non-crystalline Al-Hf-O (cation ratio Al:Hf = 85:15) by r²SCAN+rVV10 (remark: a learned potential made the glass; this method failed its lab check; its conductivities tend to be low) → κ at room temperature in the Allen-Feldman model 1.26 W/mK, thermal diffusivity coefficient at room temperature 0.499 mm²/s
a-W-Mo (37 at.% Mo, balance W) by r²SCAN (remark: a learned potential made the glass; some cells are partly ordered) → constant-volume specific heat (harmonic approximation, 500 K) 0.162 J/g·K, constant-volume specific heat (harmonic approximation, 600 K) 0.163 J/g·K
amorphous Si82Ge10Ca8 oxide by r²SCAN+rVV10 (remark: a learned potential made the glass; the cells have voids) → Cahill-Watson-Pohl minimum thermal conductivity at room temperature 0.98 W/mK, κ_min (Cahill-Pohl, high-T limit) 1.1 W/mK, longitudinal acoustic (LA) sound velocity vLA 5.43 km/s, transverse sound speed cT 3.31 km/s
non-crystalline Si27.4Al12.9O30.4N29.2 by r²SCAN+rVV10 (remark: a learned potential made the glass; this method failed its lab check; its conductivities tend to be low) → κ at room temperature in the Allen-Feldman model 1.24 W/mK, thermal diffusivity coefficient at room temperature 0.588 mm²/s